DFT results

r2SCAN meta-GGA predicts that Sr2GdRuO6 (No. 12) has a mean Bader basin volume (Sr) of 16.8 Å³, a mean Bader basin volume (Gd) of 13.8 Å³, a mean Bader basin volume (Ru) of 9.7 Å³ and a mean Bader basin volume (O) of 13.7 Å³.
r2SCAN+rVV10 predicts that Cs2Pd2NpTe4 (No. 12) has a quadrupole coupling size (Pd) of 132 MHz and a highest NQR line (Pd) of 35.6 MHz.
r2SCAN meta-GGA predicts that Zr4Cu3As8 (No. 115) has a formation energy of -0.73 eV/atom.
r2SCAN+rVV10 predicts that CsCuPS3 (No. 14) has a mean Bader basin volume (Cs) of 36.3 Å³, a mean Bader basin volume (Cu) of 14.6 Å³, a mean Bader basin volume (P) of 10.9 Å³ and a mean Bader basin volume (S) of 29.5 Å³.
r2SCAN meta-GGA gives Zr2CoNi (No. 2) a volume of 16.2 Å³/atom.
r2SCAN meta-GGA gives TiPt7Ge2 (No. 139) an interband ε2 (0.5 eV) of 46, an interband ε2 (0.75 eV) of 27, an interband ε2 (1 eV) of 25, an interband ε2 (1.25 eV) of 32, an interband ε2 (1.5 eV) of 42 and an interband ε2 (2 eV) of 30.
r2SCAN meta-GGA predicts that rock-salt YP (No. 225) has a unscreened plasma energy of free electrons of 1.71 eV, a lowest plasmon of 10.98 eV, a sunlight absorbed by an opaque piece of 63 %, a daylight through a 10 nm film of 42 % and a mean interband ε2 from 800 to 2500 nm of 6.2.
r2SCAN+rVV10 predicts that La3NBr6 (No. 61) has an electron effective mass of 14.00 m_e.